LaLuO3 in Pnma, +2% biaxial strain in the (001) plane, other dimensions held
functional: PBEsol
static dielectric constant ε0: 38.6
experimental value: unstrained LaLuO3 (perovskite, Pnma): static permittivity 22 (single crystal)

AsBeCs2PRb2 in R3m, #160
functional: r2SCAN+D3(BJ)-ATM
static dielectric constant ε0: 8.2

Br2I2In2Pb in C2/m, #12, (100) plane strained biaxially by +1.6%
functional: PBEsol
static dielectric constant ε0: 27.5

AsCa4OP in I4mm, #107
functional: PBEsol
static dielectric constant ε0: 26.2

GaKSe2 in C2/c, #15, (001) plane strained biaxially by +1.6%
functional: PBEsol
static dielectric constant ε0: 8.9

ordered ZnS0.6Se0.2Te0.2 in Imm2, #44
functional: r2SCAN
static dielectric constant ε0: 9.4

BaIO6RbSr in R3, #146
functional: PBEsol
static dielectric constant ε0: 9.9

Ca2O6PbSn in P21/c, #14
functional: r2SCAN
static dielectric constant ε0: 22.8

BaPbS2 in Pm, #6
functional: PBEsol
remark: doubtful: two programs disagree under PBEsol
static dielectric constant ε0: 31.4

CuAl2Se3I in Cm
functional: r2SCAN
static dielectric constant ε0: 7.7

Cl6Na2PbSn in R3, #146
functional: r2SCAN
static dielectric constant ε0: 17.1

AgAl2CuO4 in P-6m2, #187, (0001) plane strained biaxially by -3.6%
functional: r2SCAN
static dielectric constant ε0: 10.0

ordered CdAlSi0.5Ge0.5N3 in P1, #1
functional: PBEsol
static dielectric constant ε0: 10.8

K2O in P42/mnm
functional: PBEsol
remark: doubtful
static dielectric constant ε0: 11.1
experimental value: K2O (Fm-3m): static permittivity 16 (at 450 MHz)

K2Se3Sn in P-1, #2, (001) plane strained biaxially by -0.5%
functional: PBEsol
static dielectric constant ε0: 8.9

AsBiOSr4 in I4mm, #107, in the unit cell of Sr4PBiO
functional: r2SCAN
static dielectric constant ε0: 18.6

rubidium iodate in R3m, #160
functional: PBEsol
static dielectric constant ε0: 8.6

CsSeTeY in R3m, #160, in the unit cell of CsAcTeSe
functional: PBEsol
static dielectric constant ε0: 19.1

B-type scandium oxide in C2/m, #12, +0.75% [001] uniaxial strain
functional: PBEsol
static dielectric constant ε0: 24.8
experimental value: unstrained Sc2O3 (phase not stated): static permittivity 14 (single crystal, 298 K, 50 Hz to 50 kHz)

BiClI5In2K in P1, #1
functional: PBEsol
static dielectric constant ε0: 13.3

ordered CaZn2STe0.5Se1.5 in C2, #5
functional: r2SCAN
static dielectric constant ε0: 9.0

LiTiRuBi in F-43m
functional: PBEsol
remark: doubtful
static dielectric constant ε0: 41.9

CdKNaTe2 in I-4m2, #119
functional: PBEsol
remark: doubtful
static dielectric constant ε0: 17.0

CaCoH6Na in F-43m, #216
functional: r2SCAN
static dielectric constant ε0: 8.3